Calculations on Pt5Al intermetallic [P-62m] with PBEsol yield a density of states within about 0.2 eV of the Fermi energy of 0.943 states/eV per atom, an isotropic shear modulus μ (Hill approximation) of 60.71 GPa, a modulus of elasticity (Hill average) of 168.9 GPa, an elastic stiffness c11 of 351.3 GPa, an elastic stiffness c12 of 223.1 GPa and an elastic stiffness c13 of 205.2 GPa.
Calculations on GaAu2Sb [R-3m] with LDA yield a density of states within about 0.2 eV of the Fermi energy of 0.432 states/eV per atom and a Fermi-surface average of vF of 10.97 10⁵ m/s.
Calculations on Ta3Mn intermetallic [Cmmm] with PBEsol yield a density of states within about 0.2 eV of the Fermi energy of 0.873 states/eV per atom and a Fermi-surface average of vF of 4.352 10⁵ m/s.
With HISS+SOC, we obtain for WPtCu [P4/nmm] a density of states within about 0.2 eV of the Fermi energy of 0.290 states/eV per atom.
Calculations on ordered Ta0.75Nb0.25N [Pmm2] with LDA (VWN) yield a density of states within about 0.2 eV of the Fermi energy of 0.057 states/eV per atom.
Calculations on MnPd5 intermetallic [P-62m] with vdW-DF2 (remark: not the ground state) yield a density of states within about 0.2 eV of the Fermi energy of 1.141 states/eV per atom, a spin polarisation near the Fermi level of 9.85 % and a maximum site-projected spin moment of 4.070 μ_B.
With PBEsol, we obtain for VRuIrGa [F-43m] (at 1.5 GPa) a density of states within about 0.2 eV of the Fermi energy of 0.990 states/eV per atom, a Fermi-surface average of vF of 1.630 10⁵ m/s, a spin polarisation near the Fermi level of 75.98 % and a maximum site-projected spin moment of 0.910 μ_B.
With LAK, we obtain for Zr2SSeTe2 [P3m1] (+0.8% uniaxial strain along [11-20]) a density of states within about 0.2 eV of the Fermi energy of 0.433 states/eV per atom.
Calculations on CaLaIr intermetallic [P3m1] (using the SrLaIr cell parameters) with vdW-DF-C09 yield a density of states within about 0.2 eV of the Fermi energy of 0.408 states/eV per atom and a Fermi-surface average of vF of 3.125 10⁵ m/s.
Calculations on iridium tin selenide (IrSnSe4) [C2/m] with optB86b-vdW yield a density of states within about 0.2 eV of the Fermi energy of 0.650 states/eV per atom.
With WC, we obtain for MoPd3 intermetallic [Pmm2] a density of states within about 0.2 eV of the Fermi energy of 1.142 states/eV per atom and a Fermi-surface average of vF of 2.987 10⁵ m/s.
With HSE06, we obtain for ScGe2GaSe5 [P3m1] a density of states within about 0.2 eV of the Fermi energy of 0.286 states/eV per atom.